## orthorhombic BeSiAsP [I212121, orthorhombic], conduction electrons
HSE06+SOC results
maximum PF/τ at room temperature with a Seebeck coefficient of at least 100 μV/K in magnitude: 2.8 ×10¹⁰ W/(m K² s)
maximum PF/τ at 600 K with a Seebeck coefficient of at least 100 μV/K in magnitude: 16 ×10¹⁰ W/(m K² s)
maximum PF/τ at 900 K with a Seebeck coefficient of at least 100 μV/K in magnitude: 45 ×10¹⁰ W/(m K² s)

## B-type Sc2O3, conduction electrons
r2SCAN+SOC results
(PF/τ)_max (300 K): 6.7 ×10¹⁰ W/(m K² s)
(PF/τ)_max (600 K): 14 ×10¹⁰ W/(m K² s)
(PF/τ)_max (900 K): 19 ×10¹⁰ W/(m K² s)

## trigonal ordered Mg0.8Cd0.2Se [P3m1, trigonal], free holes
r2SCAN+SOC results
(PF/τ)_max (300 K): 2.1 ×10¹⁰ W/(m K² s)
(PF/τ)_max (600 K): 6.6 ×10¹⁰ W/(m K² s)
(PF/τ)_max (900 K): 12 ×10¹⁰ W/(m K² s)

## cubic SrTiF6 [Fm-3m, cubic], conduction electrons
HSE06+SOC results
remark: The electrons are so heavy that they may hop rather than move in bands, which the calculation assumes
(PF/τ)_max (300 K): 17 ×10¹⁰ W/(m K² s)
(PF/τ)_max (600 K): 12 ×10¹⁰ W/(m K² s)
(PF/τ)_max (900 K): 8.8 ×10¹⁰ W/(m K² s)

## orthorhombic GeO [Pmn21, orthorhombic], free holes
HSE06+SOC results
(PF/τ)_max (300 K): 6.8 ×10¹⁰ W/(m K² s)
(PF/τ)_max (600 K): 20 ×10¹⁰ W/(m K² s)
(PF/τ)_max (900 K): 37 ×10¹⁰ W/(m K² s)

## orthorhombic La2O2(CO3) [Ama2, orthorhombic], free holes
HSE06+SOC results
(PF/τ)_max (300 K): 13 ×10¹⁰ W/(m K² s)
(PF/τ)_max (600 K): 24 ×10¹⁰ W/(m K² s)
(PF/τ)_max (900 K): 30 ×10¹⁰ W/(m K² s)

## Sc2TiO5 [Cmc21], holes
r2SCAN+SOC results
(PF/τ)_max (300 K): 12 ×10¹⁰ W/(m K² s)
(PF/τ)_max (600 K): 27 ×10¹⁰ W/(m K² s)
(PF/τ)_max (900 K): 34 ×10¹⁰ W/(m K² s)

## orthorhombic BaCl2·H2O [Pnma, orthorhombic], free holes
HSE06+SOC results
(PF/τ)_max (300 K): 5.2 ×10¹⁰ W/(m K² s)
(PF/τ)_max (600 K): 10 ×10¹⁰ W/(m K² s)
(PF/τ)_max (900 K): 13 ×10¹⁰ W/(m K² s)

## tetragonal Sr3TiO5 [I4/mcm, tetragonal], conduction electrons
r2SCAN+SOC results
(PF/τ)_max (300 K): 10 ×10¹⁰ W/(m K² s)
(PF/τ)_max (600 K): 23 ×10¹⁰ W/(m K² s)
(PF/τ)_max (900 K): 29 ×10¹⁰ W/(m K² s)

## orthorhombic TlF [Pbcm, orthorhombic], conduction electrons
HSE06+SOC results
(PF/τ)_max (300 K): 11 ×10¹⁰ W/(m K² s)
(PF/τ)_max (600 K): 30 ×10¹⁰ W/(m K² s)
(PF/τ)_max (900 K): 53 ×10¹⁰ W/(m K² s)

## rhombohedral BaZnCr2O8 [R-3, rhombohedral], conduction electrons
HSE06+SOC results
remark: The electrons are so heavy that they may hop rather than move in bands, which the calculation assumes
(PF/τ)_max (300 K): 12 ×10¹⁰ W/(m K² s)
(PF/τ)_max (600 K): 15 ×10¹⁰ W/(m K² s)
(PF/τ)_max (900 K): 14 ×10¹⁰ W/(m K² s)

## monoclinic Lu2Ti2O7 [C2/m, monoclinic], conduction electrons
r2SCAN+SOC results
remark: The electrons are so heavy that they may hop rather than move in bands, which the calculation assumes
(PF/τ)_max (300 K): 11 ×10¹⁰ W/(m K² s)
(PF/τ)_max (600 K): 11 ×10¹⁰ W/(m K² s)
(PF/τ)_max (900 K): 9.8 ×10¹⁰ W/(m K² s)

## CuGaSeS [Cc], electrons
r2SCAN+SOC results
(PF/τ)_max (300 K): 1.4 ×10¹⁰ W/(m K² s)
(PF/τ)_max (600 K): 3.8 ×10¹⁰ W/(m K² s)
(PF/τ)_max (900 K): 7.2 ×10¹⁰ W/(m K² s)

## tetragonal Sr4SbPO [I4mm, tetragonal], conduction electrons
HSE06+SOC results
(PF/τ)_max (300 K): 2.6 ×10¹⁰ W/(m K² s)
(PF/τ)_max (600 K): 7.1 ×10¹⁰ W/(m K² s)
(PF/τ)_max (900 K): 13 ×10¹⁰ W/(m K² s)

## tetragonal PbTiO3, conduction electrons
HSE06+SOC results
(PF/τ)_max (300 K): 13 ×10¹⁰ W/(m K² s)
(PF/τ)_max (600 K): 24 ×10¹⁰ W/(m K² s)
(PF/τ)_max (900 K): 34 ×10¹⁰ W/(m K² s)

## rhombohedral Sb2Se3, free holes
HSE06+SOC results
maximum PF/τ at room temperature with a Seebeck coefficient of at least 100 μV/K in magnitude: 19 ×10¹⁰ W/(m K² s)